crystal  system  method  remark  highest occupied level of the slab's upper half (relative to vacuum) [eV]  lowest unoccupied level of the slab's upper half (relative to vacuum) [eV]
hydroxyl-terminated monoclinic-phase HfO2(-111) carrying 2.3 singly coordinated and 2.3 bridging OH groups per nm², after 4.6 OH groups per nm² were each replaced by one Br  periodic surface cell, 1.31 nm² in area  HSE06//r2SCAN+rVV10  -  -7.67  -2.80
pristine rutile SnO2(110) after adsorption of 1.6 HCl/nm²  periodic surface cell, 1.29 nm² in area  HSE06//r2SCAN+rVV10  sensitive to the slab's thickness  -8.75  -6.12
initially bare anatase TiO2(101), after replacing 7.8 O per nm² by S  periodic surface cell, 1.16 nm² in area  r2SCAN+rVV10  -  -6.60  -5.79
AlN(10-10), with one NH2 on each top Al and one H on each top N  periodic surface cell, 0.93 nm² in area  r2SCAN+rVV10  -  -5.29  -1.14
structurally rearranged OH-functionalized amorphous SiO2 surface following OH-to-F ligand exchange at 1.4 nm⁻²  periodic surface cell, 1.45 nm² in area  HSE06//r2SCAN+rVV10  one patch of a glass that a learned potential made  -9.31  -1.78
β-Ga2O3(010) prehydroxylated to 5.8 terminal and 5.8 bridging OH per nm² and then covered with 4.4 adsorbed HCl per nm²  periodic surface cell, 1.37 nm² in area  r2SCAN+rVV10  -  -7.63  -4.52
initially bare β-Si3N4(10-10) surface after substitution of 3 Cl for each of 1.5 N atoms per nm²  periodic surface cell, 1.32 nm² in area  r2SCAN+rVV10  a rebuilt layer, which a real surface needn't reach  -5.66  -2.58
α-Al2O3(0001) (initially bare) after replacement of 5.1 O/nm² with 2 Br per O  periodic surface cell, 1.37 nm² in area  r2SCAN+rVV10  a rebuilt layer, which a real surface needn't reach  -7.47  -3.19